Computed values

amorphous HfO$_{2}$ bearing 6.7 fluorine atoms per square nanometer, intact adsorbed H2S, areal coverage of 0.84 per square nanometer | r2SCAN on r2SCAN+rVV10 geometries (remark: one small patch, and a learned potential made the glass; the surface is metastable, as it has a lower form) | change in the vacuum energy level from the adsorbate-free to the adsorbate-covered surface -0.46 eV
α-cristobalite SiO2(101) with 4.9 single silanols per nm², adsorbed product of the step O-Sb(NMe2)2* + H → O-Sb(NMe2)(NMeCH2)* + H2 (earlier: Sb(NMe2)3 binds at O-H and loses NMe2 as HNMe2), coverage 0.61 per nm² | r2SCAN on r2SCAN+rVV10 geometries (remark: the product may have lower forms) | change in the vacuum energy level from the adsorbate-free to the adsorbate-covered surface -0.78 eV